Calculated properties

Within rev-vdW-DF2, tBuCOOH adsorbed on bare Ru(0001) (not dissociated, surface concentration 0.99E14 cm-2) is found to have a shortest bond from adsorbate O to surface Ru of 2.13 Å.
Within r2SCAN+rVV10, iPrOH adsorbed on bare RuO2(110) (not dissociated, surface concentration 0.85E14 cm-2) (remark: the slab's magnetism is unchecked; the slab's magnetism is probably much exaggerated) is found to have a shortest bond from adsorbate O to surface Ru of 2.13 Å, a shortest O-H···O hydrogen bond length, from the adsorbate's H to the acceptor of 1.88 Å, a largest change in C-O bond length on adsorption of 0.029 Å, a largest change in O-H bond length on adsorption of 0.028 Å and a largest change in C-H bond length on adsorption of 0.015 Å.